Calculated properties

monoclinic K2Na2VMo3O12(11-1) surface in Cc by DFT (r2SCAN) → γ_surf 0.47 J m-2
BaCdPF in P4/nmm, (103) surface by DFT (r2SCAN) → γ_surf 0.65 J m-2
cubic KPb4B3N6(321) surface in Im-3m by DFT (r2SCAN) (remark: perhaps lowered by a distortion) → γ_surf 0.06 J m-2
CsCl-type TiRe(111) surface by DFT (r2SCAN) → γ_surf 3.07 J m-2
tetragonal Cr9Ga2Si(100) surface in P42/mmc by DFT (r2SCAN) → γ_surf 1.82 J m-2
rhombohedral Nb15Al3Sn2(10-14) surface in R32 by DFT (r2SCAN) → γ_surf 2.02 J m-2
cubic LiV3Se4(310) surface in P-43m by DFT (r2SCAN) (remark: perhaps lowered by a distortion) → γ_surf 0.58 J m-2
R8 germanium(10-10) surface in R-3 by DFT (r2SCAN) → γ_surf 0.82 J m-2; vs measured: Ge (Fd-3m): surface energy 1.06 J/m² ({111} implied)
cubic HfPtAl(100) surface in F-43m by DFT (r2SCAN) → γ_surf 1.76 J m-2
Li4BeSe3 in I41/a, (100) surface by DFT (r2SCAN) → γ_surf 0.30 J m-2
In13P11S3 in P3, (0001) surface by r2SCAN+rVV10 (remark: may be polar) → γ_surf 0.85 J m-2
hexagonal Ag3Ni2O6(0001) surface in P63/mcm by DFT (r2SCAN) → γ_surf 0.54 J m-2
tetragonal SrSc4Pd5(001) surface in P4/mmm by DFT (r2SCAN) → γ_surf 0.66 J m-2
rhombohedral Pb3Fe4O9(12-32) surface in R-3 by r2SCAN+U (remark: may be polar) → γ_surf 0.73 J m-2
orthorhombic Sc2RhIr11Sn2B2(010) surface in Pmm2 by DFT (r2SCAN) → γ_surf 2.39 J m-2
tetragonal K4CdAsP(110) surface in I4mm by DFT (r2SCAN) (remark: perhaps lowered by a distortion) → γ_surf 0.21 J m-2